formula, symmetry, case, theory, remark, result
"diffusion of Ru along the Cu(111)–TaN(0001) coincidence boundary, with Ta-terminated WC-type TaN", -, "periodic interface cell with 4:3 surface cells, 30° between the lattices, TaN strain -0.6% × -0.6%", RPBE, the same calculation in r2SCAN missed its lab check; an idealized interface; may depend on the cell's width, energy barrier for migration along [-101] of the pair formed by Ru on a Cu site and a Cu vacancy 1.01 eV; energy barrier for migration along [1-21] of the pair formed by Ru on a Cu site and a Cu vacancy 1.01 eV
the reaction SiH3CH3* → CH3* + SiH3* on Si-terminated NbSi2(10-12) precovered with 16.9 Nb per nm², -, 1.53 nm² cell, rev-vdW-DF2, "this method missed its lab check on clean surfaces' barriers; the surface itself rearranges; the layer rearranges into a lower form than its reference; the layer is metastable; the clean surface was searched harder than the layer; only an estimate, as no saddle converged", "ETS(covered) − ETS(clean), both relative to the gas phase -2.18 eV"
β-Si3N4(0001) functionalized with NH2 at 6.0/nm² and NH at 6.0/nm², -, "band of the Mo-N stretch of N bonded to Mo and Si (mixed with the Si-N stretch of N bonded to Mo and Si; twist of NH2 bonded to two Si; one mode per cell) at the reacting site after the step N-MoF5* + NH3 → N-MoF4(NH2)* + HF (earlier: MoF6 binds at N-H and loses F as HF; one surface proton had also moved), 1.5 nm² surface cell", DFT-PBEsol, such values missed their lab check in r2SCAN+rVV10; the product may have lower forms, wave number (harmonic) 1063 cm^-1
surface reaction RuF5(ads) + AlCl3(ads) → AlCl3F(ads) + RuF4(ads) on Al/Ru-terminated RuAl(110), -, -, r2SCAN+rVV10//rev-vdW-DF2, this method puts whole depositions too far uphill; the energy of spin polarization is rev-vdW-DF2's; the slab's lower magnetic state isn't used, ΔE_rxn (species adsorbed separately) -1.19 eV
atomic Cl adsorbed on Ni/Si-terminated NiSi(111) precovered with 1.9 dmap per nm², -, "1.54 nm² cell, dmap: 1-dimethylamino-2-propoxide", rev-vdW-DF2, the layer has a lower arrangement that the search missed, Bader charge on the adsorbate (net) -0.76 e; Δφ on adsorption 0.13 eV; highest unscaled harmonic adsorbate frequency ω_max 285 cm^-1
Al2O3 on As-terminated In0.5Ga0.5As(001), -, "added F atom (bonded to 1 Al at 1.71 Å; 0.8 Å into the amorphous Al2O3 from the interface) at an As dangling bond (backed by one As, one Ga and one In) with added F (charge -1; spin moment 1 μB; 0.2 Å into the In0.5Ga0.5As from the interface) in a stack", HSE06 ΔSCF, atoms' shifts narrowly missed their lab check; one small model of the interface; the alloy is an ordered stand-in; the mean of any spin-split line; the passivant doesn't stay bonded at the defect; the defect has rebonded away from its first site, "fluorine 1s core-electron binding energy (ref. In0.5Ga0.5As VBM, single-line experimental calibration) 683.26 eV"
amorphous InGaZnO_x (In/Ga/Zn molar ratio 2/1/3), -, "O atom (bonded to 2 In and 2 Zn; 3.61 Å from the defect) at an O vacancy holding two H (charge 0; as two H on metals; the missing O was bonded to 3 In and 1 Zn; nearest metals In at 2.0 Å, In at 2.1 Å, Zn at 2.5 Å, In at 2.6 Å and Zn at 3.2 Å)", DFT-r2SCAN, such values missed their lab check; a learned potential made the glass, ¹⁷O quadrupole coupling C_Q (eQV_zz/h) -1.53 MHz; quadrupolar asymmetry parameter ηQ 0.70
surface step BH2OC(CF3)(CHC(CF3)(O))* → BHOC(CF3)(CHC(CF3)(O))* + H* on the Ir(211) surface, -, -, harmonic transition-state theory on r2SCAN+rVV10//rev-vdW-DF2, "the same calculation in rev-vdW-DF2 missed its lab check on barriers; the barrier may be far too high, as the path may not begin at the reactant's lowest pose", base-10 logarithm of the per-site reverse rate constant in s⁻¹ at 300 °C and unit coverages 4.1
4-atom niobium cluster on the bare (110) surface of rutile TiO2, -, "lowest-energy structure found, unreacted with the surface", DFT-PBEsol, the same calculation in r2SCAN+rVV10 missed its lab check; rests on an intact structure that is metastable against reacting with the surface; the program warned about an electronic state; a cluster changed between flat and heaped in this method; depends on the slab's thickness, "average binding energy per atom of the supported cluster, free-atom reference (positive = bound) 6.46 eV"
diamond cubic Si, "Fd-3m, no. 227", "C(Si)–C(Si) complex, M_tot = 0 μ_B at q = 0, M_tot = 1 μ_B at q = -1", DFT-r2SCAN, the spin is unsure; may be a broken-symmetry spin state; the pair isn't bound at some charges; such values missed their lab check, "spectral width of the emission at T = 0 K (e⁻ capture, initial q = 0) 0.10 eV; spectral width of the emission at T = 0 K (h⁺ capture, initial q = -1) 0.10 eV"
"single Si atom on free-standing 1H-WS2 (monolayer), two S vacancies, one per face, at the shortest possible distance", -, position: landing site, HSE06-D3(BJ) on r2SCAN+rVV10 geometries, bonds of the sheet break open, calculated E_gap(Γ) for a sheet supercell of 79 atoms 1.72 eV
nickel interstitial in amorphous HfAl2O5, -, "q = -1, average of the lowest-energy sites of the cells", DFT-r2SCAN, this method missed its lab check; a learned potential made the glass, minimum interatomic distance to Ni 1.97 angstrom
HfO4Zr, "Pc, no. 7", "Al(Hf)–Ta(Hf) complex, polar orthorhombic phase, Hf and Zr in alternate (001) planes, charge -1, spin 1/2, about C1 symmetry, nucleus: Zr with 7 O at 2.02 to 2.31 Å, 3.43 Å from the atom with the most spin", r2SCAN on HSE06 geometries, hardly checked against measurements for such a metal; the isotropic part lacks core polarization; in a test radical the isotropic part was over 25% off the all-electron value, Zr-91 spin-dipolar hyperfine constant A_dip (A∥ = A_iso + 2A_dip) -0.67 MHz
Pbca-Hf0.5Zr0.5O2 (antipolar orthorhombic polymorph), -, "lattice-matched to the polar phase's (011) plane under -1% biaxial strain, own minimum-energy orientation, cation disorder from a single Hf16Zr16O64 SQS", HSE06 on r2SCAN+rVV10 geometries, not checked against measurements, film energy relative to the polar orthorhombic phase (Pca2_1) film -13.9 meV per formula unit
a-Ga-Zn-O (cation ratio Ga:Zn = 1:1), -, "Ga atom (neighbours O at 1.86, 1.86 and 1.89 Å; H at 1.69 Å; nearest metal Zn at 2.82 Å; 1.69 Å from the defect) at an O vacancy holding one H (charge 0; as H on metal; the missing O was bonded to 1 Ga and 2 Zn; nearest metals Ga at 1.7 Å, Zn at 2.0 Å, Zn at 2.1 Å, Ga at 2.9 Å and Zn at 3.3 Å)", DFT-r2SCAN, a learned potential made the glass; it may ionize in a larger cell; this form is never the stable one in HSE06, atomic s spin population ρs in the PAW sphere 0.004 electrons; p component of the local spin magnetization in the PAW sphere 0.012 electrons; l = 2 spin population in the atom's PAW augmentation sphere 0.011 electrons
reactant adduct in the vapor-phase protolysis step Al(OH)Cl2 + H2O → Al(OH)2Cl + HCl, -, singlet spin state, PW6B95-D3(BJ)//ωB97X-D3(BJ), not checked against measurements, 298 K enthalpy referenced to the isolated reactants -103.6 kJ/mol